First-principles data

| Compound | Space group | System | Functional | Result |
|---|---|---|---|---|
| WTe3O12 | P-1 | - | r²SCAN | crystallographic density Dx 6.68 g/cc; signed distance to the hull of all other phases (positive above) 12 meV per atom; E_coh 4.32 eV/atom |
| LiMgAlH₆ | P321, no. 150 | - | r2SCAN+rVV10 | volume per atom 8.7 A^3/atom |
| wurtzite CdSe | P6₃mc, no. 186 | - | r2SCAN+rVV10 | magnetic moment per atom 0.00 μ_B/atom |
| Nb3Cl7 | Cmce | - | a photodiode's simulation (drift-diffusion, with HSE06's gap and AMSET on r2SCAN's bands) | photodiode 3 dB bandwidth 0.04 GHz; efficiency-bandwidth product 0.04 GHz; saturation current density J_sat 1.24 A/cm²; QE (λ = 355 nm) 100 % |
| MgFe₃Cr₈O₁₆ | P-4m2, no. 115 | - | r2SCAN+U | volume per atom 10.5 A^3/atom |
| LiTiF₅ | C2/c, no. 15 | - | r2SCAN+U | volume per atom 13.0 A^3/atom |
| NaMo₃Se₃ | P6₃/m, no. 176 | - | r2SCAN+rVV10 | ΔHf -0.74 eV/atom |
| SrMnCl₄ | P2/c, no. 13 | - | r2SCAN+U+rVV10 | bulk modulus B0 39 GPa |
| TiNb₃C₄ | Cmmm, no. 65 | - | linear response in PBEsol | electron-phonon coupling constant λ 0.64 |
| Zn₂GeS₄ | I-42m, no. 121 | - | r²SCAN | volume per atom 21.3 A^3/atom |
| Ba4Nb25O40 | P2/m | wavelength: 633, thickness: 10 | GGA-PBEsol | volume-normalized absorption cross-section of a small spherical particle in water, averaged over λ = 400–700 nm 17.8 μm² per μm³; volume-normalized absorption cross-section of a small spherical particle in water, averaged over λ = 700–1350 nm 5.7 μm² per μm³; mean interband contribution to Im ε between 800 and 2500 nm 9.0 |
| Mg2SeS | R-3m | temperature: 300 | Boltzmann equation in r2SCAN+rVV10 | r2SCAN BTE lattice thermal conductivity at 300 K, averaged over x, y and z 6.08 W/m·K; lowest directional κL at 300 K (r2SCAN, phonon BTE) 6.06 W/m·K; anisotropy factor κ_lat(max)/κ_lat(min) at T = 300 K from the BTE with the r2SCAN meta-GGA 1.00; average relative linewidth ⟨Γ/ω⟩ at 300 K from the r2SCAN phonon Boltzmann equation 2.00 %; off-diagonal share of the lattice thermal conductivity at 300 K from r2SCAN Boltzmann transport 3.00 % |